{"formula": "the gas-phase dissociative ionization e⁻ + ReI5 → ReI4⁺ + I + 2 e⁻", "xc": "CCSD(T)//ωB97X-D3(BJ)", "remark": "not checked against measurements", "thermochemical threshold energy at 0 K [eV]": 8.68}
{"formula": "gas-phase ion-pair formation e⁻ + Pt(CO)3(py) → Pt(CO)2(py)⁻ (as loosely held pieces) + CO⁺ + e⁻", "case": "py: pyridine", "xc": "r2SCAN-D4//ωB97X-D3(BJ)", "remark": "not checked against measurements", "thermochemical threshold energy at 0 K [eV]": 13.91}
{"formula": "gas-phase dissociative electron attachment e⁻ + Cu(acac)(PMe3) → Cu(PMe3) + acac⁻", "case": "acac: acetylacetonato", "xc": "B2GP-PLYP-D3(BJ)//ωB97X-D3(BJ)", "remark": "not checked against measurements", "thermochemical threshold energy at 0 K [eV]": 1.77}
{"formula": "gas-phase dissociative ionization e⁻ + Ta(NtBu)(OH) → Ta(NtBu)⁺ + OH + 2 e⁻", "xc": "CCSD(T)//ωB97X-D3(BJ)", "remark": "not checked against measurements; a ground state's spin is unsure", "thermochemical threshold energy at 0 K [eV]": 12.09}
{"formula": "gas-phase ion-pair formation e⁻ + ScH(OiPr)2 → ScH(OiPr)⁺ + OiPr⁻ + e⁻", "xc": "ωB97M-V//ωB97X-D3(BJ)", "remark": "not checked against measurements", "thermochemical threshold energy at 0 K [eV]": 9.30}
{"formula": "the gas-phase dissociative ionization e⁻ + ScPhCl2 → ScCl2⁺ + Ph + 2 e⁻", "xc": "PBE0-D3(BJ)//ωB97X-D3(BJ)", "remark": "not checked against measurements", "thermochemical threshold energy at 0 K [eV]": 10.46}
{"formula": "gas-phase dissociative electron attachment e⁻ + Mg(OH)(dmap) → Mg(OH)⁻ + dmap", "case": "dmap: 1-dimethylamino-2-propoxo", "xc": "ωB97M-V//ωB97X-D3(BJ)", "remark": "not checked against measurements", "thermochemical threshold energy at 0 K [eV]": 3.72}
{"formula": "gas-phase dissociative ionization e⁻ + PdCp2 → PdCp + Cp⁺ + 2 e⁻", "xc": "r2SCAN-D4//ωB97X-D3(BJ)", "remark": "not checked against measurements; a ground state's spin is unsure; a structure keeps a stray imaginary mode", "thermochemical threshold energy at 0 K [eV]": 10.91}
{"formula": "gas-phase dissociative electron attachment e⁻ + GaCl2(hfac) → GaCl2 + hfac⁻", "case": "hfac: hexafluoroacetylacetonato", "xc": "r2SCAN-D4//ωB97X-D3(BJ)", "remark": "not checked against measurements", "thermochemical threshold energy at 0 K [eV]": 0.31}
{"formula": "gas-phase dissociative ionization e⁻ + PdCpH → PdH + Cp⁺ + 2 e⁻", "xc": "PBE0-D3(BJ)//ωB97X-D3(BJ)", "remark": "not checked against measurements", "thermochemical threshold energy at 0 K [eV]": 10.19}
{"formula": "gas-phase dissociative ionization e⁻ + AsMe2(NHtBu) → AsMe(NHtBu) + CH3⁺ + 2 e⁻", "xc": "ωB97M-V//ωB97X-D3(BJ)", "remark": "not checked against measurements", "thermochemical threshold energy at 0 K [eV]": 12.34}
{"formula": "gas-phase dissociative electron attachment e⁻ + AsCl2(OtBu) → AsCl2 + OtBu⁻", "xc": "CCSD(T)//ωB97X-D3(BJ)", "remark": "not checked against measurements", "thermochemical threshold energy at 0 K [eV]": 1.36}